Calculated properties

Task: estimate the r²SCAN+rVV10 result for Hg<sub>3</sub>AsSe<sub>4</sub>Br in P6<sub>3</sub>mc.
Answer: rms displacement along one axis at 0 K (Hg) 0.047 Å, rms displacement along one axis at 0 K (As) 0.046 Å, rms displacement along one axis at 0 K (Se) 0.046 Å and rms displacement along one axis at 0 K (Br) 0.056 Å